First-principles data

HSE06+D3(BJ) predicts that ScOI (Pmmn) has a calculated min. direct gap of 3.420 eV and a hole conductivity effective mass (directional harmonic mean) of 0.848 m₀.

DFT (PBEsol) predicts that Y4CoNi3Ga8 intermetallic (Cm, no. 8) has an atomic volume of 16.7 Å³ per atom.

r2SCAN meta-GGA predicts that the sodium copper bromide Na4CuBr5 (R3m, no. 160) has a me* of 0.40 m₀.

revM06 gives the magnesium niobium nitride Mg2NbN3 (C2/c, no. 15) a calculated min. direct gap of 4.926 eV.